Computed values

Task: estimate the r2SCAN result for an O atom (bonded to 2 In and 1 Ga; 2.88 Å from the defect) at an O vacancy holding one H (charge +1; as H on metal; the missing O was bonded to 1 In and 2 Ga; nearest metals Ga at 1.9 Å, In at 2.2 Å, Ga at 2.3 Å, Ga at 3.1 Å and Ga at 3.7 Å) in a-In-Ga-O (cation ratio In:Ga = 1:2) (remark: not checked against measurements; a learned potential made the glass; without the cell's charged background, about 0.2 eV higher per unit of positive charge; with the core hole its sign may differ).
Answer: initial-state ΔBE(O 1s) vs. the O mean in the defect-free film 0.54 eV and initial-state O 1s core-level binding energy shift relative to the same atom in the defect-free structure 0.23 eV

Q: What does r2SCAN give for an O atom (bonded to 4 In; to 3 In without the defect; 3.73 Å from the defect) at an O vacancy (charge +2; the missing O was bonded to 3 In; nearest metals In at 2.1 Å, In at 2.1 Å, In at 2.7 Å, Zn at 3.0 Å and In at 3.8 Å) in a-In-Zn-O (cation ratio In:Zn = 5:1) (remark: not checked against measurements; a learned potential made the glass; without the cell's charged background, about 0.2 eV higher per unit of positive charge; with the core hole its sign may differ)?
A: The initial-state ΔBE(O 1s) vs. the O mean in the defect-free film is 0.09 eV and the initial-state O 1s core-level binding energy shift relative to the same atom in the defect-free structure is 0.43 eV.

Task: estimate the r2SCAN result for an O atom (bonded to 2 In and 1 Ga; 2.83 Å from the defect) at interstitial H (charge -1; as a hydroxyl; nearest metals Zn at 2.4 Å, Ga at 2.5 Å, Ga at 2.5 Å, Ga at 2.6 Å and Zn at 3.3 Å) in amorphous In-Ga-Zn oxide (In:Ga:Zn = 2:1:3) (remark: not checked against measurements; a learned potential made the glass; metals trap two of the electrons, and in HSE06 such forms are almost never as stable as charge +1; includes a lasting rearrangement of the glass; without the cell's charged background, about 0.2 eV higher per unit of positive charge; with the core hole its sign may differ).
Answer: initial-state ΔBE(O 1s) vs. the O mean in the defect-free film -0.06 eV and initial-state O 1s core-level binding energy shift relative to the same atom in the defect-free structure -0.13 eV

Task: estimate the r2SCAN result for an O atom (bonded to 2 Ga; 3.58 Å from the defect) at interstitial H (charge +1; as a hydroxyl; nearest metals Ga at 2.4 Å, In at 2.7 Å, Ga at 3.0 Å, Zn at 3.1 Å and Ga at 3.4 Å) in amorphous oxide with a metal composition of In:Ga:Zn = 1:4:1 (remark: not checked against measurements; a learned potential made the glass; without the cell's charged background, about 0.2 eV higher per unit of positive charge; with the core hole its sign may differ).
Answer: initial-state ΔBE(O 1s) vs. the O mean in the defect-free film -0.32 eV and initial-state O 1s core-level binding energy shift relative to the same atom in the defect-free structure -0.20 eV

Q: What does r2SCAN give for an O atom (of a hydroxyl; neighbours In at 2.12 Å (which has 6 O), In at 2.25 Å (5 O), In at 2.61 Å (6 O); H at 0.978 Å; 0.98 Å from the defect) at an O vacancy holding two H (charge +2; as one H on metal and a hydroxyl; the missing O was bonded to 1 In and 2 Ga; nearest metals Ga at 1.9 Å, Ga at 2.2 Å, In at 2.8 Å, In at 3.4 Å and In at 3.5 Å) in amorphous oxide with a metal composition of In:Ga:Zn = 3:1:1 (remark: not checked against measurements; a learned potential made the glass; without the cell's charged background, about 0.2 eV higher per unit of positive charge; with the core hole its sign may differ)?
A: The initial-state ΔBE(O 1s) vs. the O mean in the defect-free film is 0.67 eV and the initial-state O 1s core-level binding energy shift relative to the same atom in the defect-free structure is 1.59 eV.

Q: What does r2SCAN give for an O atom (bonded to 2 In and 2 Zn; 2.79 Å from the defect) at an O vacancy holding one H (charge -1; as H on metal; the missing O was bonded to 1 In and 2 Zn; nearest metals Zn at 1.8 Å, In at 2.4 Å, Zn at 2.4 Å, In at 3.4 Å and Zn at 3.7 Å) in amorphous In-Zn oxide (In:Zn = 1:1) (remark: not checked against measurements; a learned potential made the glass; it may ionize in a larger cell; metals trap two of the electrons, and in HSE06 such forms are almost never as stable as charge +1; without the cell's charged background, about 0.2 eV higher per unit of positive charge; with the core hole its sign may differ)?
A: The initial-state ΔBE(O 1s) vs. the O mean in the defect-free film is 0.15 eV and the initial-state O 1s core-level binding energy shift relative to the same atom in the defect-free structure is 0.07 eV.

Q: What does r2SCAN give for an O atom (bonded to 2 In and 1 Ga; 3.03 Å from the defect) at an O vacancy holding one H (charge +1; as H on metal; the missing O was bonded to 3 In and 1 Ga; nearest metals Ga at 1.8 Å, In at 2.2 Å, In at 2.3 Å, In at 2.8 Å and Ga at 3.4 Å) in a-In-Ga-O (cation ratio In:Ga = 3:1) (remark: not checked against measurements; a learned potential made the glass; without the cell's charged background, about 0.2 eV higher per unit of positive charge; with the core hole its sign may differ)?
A: The initial-state ΔBE(O 1s) vs. the O mean in the defect-free film is 0.18 eV and the initial-state O 1s core-level binding energy shift relative to the same atom in the defect-free structure is 0.14 eV.

Task: estimate the r2SCAN result for an O atom (of a hydroxyl; neighbours Ga at 1.99 Å (which has 5 O), In at 2.29 Å (6 O); H at 0.971 Å; 0.97 Å from the defect) at interstitial H (charge -1; as a hydroxyl; nearest metals Ga at 2.4 Å, In at 2.5 Å, In at 2.6 Å, Ga at 3.1 Å and In at 3.2 Å) in amorphous In-Ga oxide (In:Ga = 1:1) (remark: not checked against measurements; a learned potential made the glass; metals trap two of the electrons, and in HSE06 such forms are almost never as stable as charge +1; includes a lasting rearrangement of the glass; without the cell's charged background, about 0.2 eV higher per unit of positive charge; with the core hole its sign may differ).
Answer: initial-state ΔBE(O 1s) vs. the O mean in the defect-free film 0.11 eV and initial-state O 1s core-level binding energy shift relative to the same atom in the defect-free structure 0.41 eV